Compound  Symmetry  System  Method  Result
In6PSb5  C222  -  optPBE-vdW  lowest optical phonon at the zone centre (negative if imaginary) 33.29 cm⁻¹
BaNbO6ScSr  Cm  -0.5% isotropic strain within the (001) plane  DFT (PBEsol)  lowest optical phonon at the zone centre (negative if imaginary) 15.67 cm⁻¹; mean electronic relative permittivity 5.117; long-wavelength refractive index (mean over directions) 2.262
CuNiRhTi  Pmmm  -  MACE-MPA-0 (machine-learned potential)  lowest optical phonon at the zone centre (negative if imaginary) 157.6 cm⁻¹
Cu5La  F-43m  -  DFT (PBEsol)  lowest optical phonon at the zone centre (negative if imaginary) 88.81 cm⁻¹; electron-phonon coupling constant λ 0.287; electrons' mean free path at 300 K 7.885 nm